[r2SCAN+rVV10] Si(100)-(2×1), with one F on each dimer atom, etch step F2(g) → 2 F (together on the site's own Sn), with the surface's Si-Sn parted, and Si-F formed, and Sn-F parted (the first reaction of F2 near the Sn-Si dimer bond of (*Si)2(*SiF)SnF; Sn in place of the reacting Si atom), 1.18 nm² cell: Δμ_z per cell (surface with adsorbed products − initial surface, z pointing out of the surface) = -0.14 e Å
[r2SCAN+rVV10] Ge(110), with one H on each top Ge atom, etch step (*Ge)(*GeH)2GeH + F2(g) → (*Ge)(*GeH)2GeF + HF(g) (F2 replacing H), 1.36 nm² cell: outward surface dipole change per cell from before to after the step, with any gas-phase product removed = -0.17 e Å
[r2SCAN+rVV10] m-ZrO2(-111) surface, adsorbate-free, reaction ZnEt2 → ZnEt* + Et* (dissociative adsorption), slab area 1.33 nm² per cell (remark: the saddle may be that of another motion): outward dipole moment of the cell at the transition state relative to the unreacted surface = 0.06 e Å
[r2SCAN+rVV10] fluorinated anatase TiO2(101) (5.2 terminal F nm⁻², 5.2 bridging F nm⁻²), etch step *TiF + *O + HF(g) + H2O(g) → *TiF-F + *O-H + H2O(g), where F is shared with Ti (HF splitting its H-F bond over TiF and O, with H2O as the proton's relay), at a site with one Ti that starts bonded to O at 1.86, O at 1.93, O at 1.93, O at 1.96, O at 2.00 and F at 1.98 Å, 1.16 nm² cell (remark: the saddle covers only a later part of the step): outward dipole moment of the cell at the TS relative to the unreacted surface = 0.35 e Å
[r2SCAN+rVV10] low-cristobalite SiO2(101) carrying 4.9 single (Q³) SiOH groups per 100 Å², reaction O-H* + Si(OMe)4 + H2O → O-Si(OMe)3* + MeOH + H2O (first ligand exchange), slab area 1.63 nm² per cell: outward dipole moment change Δμ per cell after the reaction step, relative to the surface before it, excluding any gas-phase product = 0.58 e Å
[r2SCAN+rVV10] clean C(100)-(2×1) diamond with symmetric dimers, etch step CHF3(g) → CF2 (near the surface, with no covalent bond to it) + F (on 1 C) + H (on 1 C) (CHF3 breaking its C-F bond), supercell cross-section 1.01 nm² (remark: other bonds change too; r2SCAN+rVV10's magnetism here may be an artefact): outward dipole moment of the cell at the TS relative to the unreacted surface = 0.32 e Å
[r2SCAN+rVV10] Al2O3(1-102) (α phase, clean surface), etch step *Al + *OH + HCl(g) → *Al-Cl + H2O(g) (HCl turning OH into H2O; once the site has reacted with 1 HCl), supercell cross-section 1.22 nm²: outward surface dipole change per cell from before to after the step, with any gas-phase product removed = -0.25 e Å
[r2SCAN+rVV10] 4H-SiC(0001), with one H on each top Si atom, etch step (*C)2Si(OH)2 + H2O(g) + H2O(g) → (*C)Si(OH)3 + *CH + H2O(g) (H2O breaking the Si-C back bond, with a second H2O as the proton's relay; once the site has reacted with 1 H2O), 0.98 nm² cell (remark: on the hexagonally stacked one of this polytype's two terraces): outward surface dipole change per cell from before to after the step, with any gas-phase product removed = 0.13 e Å